Calculated properties

We ran HSE06 on In substituting for Al in V6MoAl (Pm-3) (substitution level 1/4) and found that its density of states within about 0.4 eV of the Fermi energy is 0.695 states/eV per atom.
We ran PBEsol on Sb substituting for Sn (site 1 of 3) in La2Pd3ZnSn4 (C222) (substitution level 1/12) and found that its density of states within about 0.4 eV of the Fermi energy is 0.452 states/eV per atom.
When Au3Zn13 (Amm2) is calculated with HSEsol, the density of states within about 0.4 eV of the Fermi energy is 0.266 states/eV per atom.
When a neutral vacancy on the Mo sublattice (next to 5 Se and 1 Te) in TaMo3Se7Te (Cm) (cell size N_atoms = 24) is calculated with rev-vdW-DF2, the density of states within about 0.4 eV of the Fermi energy is 0.465 states/eV per atom.
When Nb substituting for Pt in fluorite-type PtSn2 (substitution level 1/8) is calculated with PBEsol, the density of states within about 0.4 eV of the Fermi energy is 0.451 states/eV per atom.
When W substituting for Zr (site 2 of 2) in Hf4Zr3N8 (C2/m) (substitution level 1/6) is calculated with N12, the density of states within about 0.4 eV of the Fermi energy is 0.250 states/eV per atom.
When Hf substituting for Zr (site 1 of 2) in Zr3Ir2NiZnAl2 (Cm) (substitution level 1/9) is calculated with r²SCAN+SOC, the density of states within about 0.4 eV of the Fermi energy is 0.535 states/eV per atom.
We ran SCAN+rVV10 on neutral antisite S on the Ag sublattice in Ag2Ti2HfS6 (P-31m) (cell size N_atoms = 33) and found that its density of states within about 0.4 eV of the Fermi energy is 0.481 states/eV per atom.
We ran r2SCAN on Ta substituting for Hf in HfFe4Pt (F-43m) (substitution level 1/4) and found that its density of states within about 0.4 eV of the Fermi energy is 0.707 states/eV per atom, its degree of spin polarisation around EF is -48.58 %, its total magnetization of the cell is 37.69 Bohr magnetons and its largest atomic spin magnetic moment is 2.551 Bohr magnetons.
When neutral N at an interstitial site in La3PdAl3Si2 (P31m) (cell size N_atoms = 27) is calculated with HISS, the density of states within about 0.4 eV of the Fermi energy is 0.321 states/eV per atom.
We ran r²SCAN+rVV10 on Ta substituting for Sr (site 1 of 2) in Sr3Fe2CoO9 (P-3m1) (1 in 9) and found that its density of states within about 0.4 eV of the Fermi energy is 0.251 states/eV per atom, its degree of spin polarisation around EF is -20.18 %, its total magnetization of the cell is 24.59 Bohr magnetons and its largest atomic spin magnetic moment is 3.154 Bohr magnetons.
We ran vdW-DF-C09 on neutral H at an interstitial site in CuGa2Te4 (I-42m) (cell size N_atoms = 35) and found that its density of states within about 0.4 eV of the Fermi energy is 0.376 states/eV per atom.
When Cr on a lattice site in face-centered cubic Ni (substitution level 1/27) is calculated with r2SCAN, the density of states within about 0.4 eV of the Fermi energy is 1.185 states/eV per atom, the degree of spin polarisation around EF is -59.11 % and the largest atomic spin magnetic moment is 2.608 Bohr magnetons.
We ran PBEsol on In substituting for Al in LiMoOsAl (F-43m) (substitution level 1/8) and found that its density of states within about 0.4 eV of the Fermi energy is 0.233 states/eV per atom.
We ran PBEsol on Ga substituting for Pt in FePtPdNi5 (Amm2) (substitution level 1/4) and found that its density of states within about 0.4 eV of the Fermi energy is 1.125 states/eV per atom, its total magnetization of the cell is 24.95 Bohr magnetons and its largest atomic spin magnetic moment is 2.997 Bohr magnetons.
When In substituting for Ga in Ca2GaAl (Cmcm) (1 in 8) is calculated with HSE06, the density of states within about 0.4 eV of the Fermi energy is 0.462 states/eV per atom.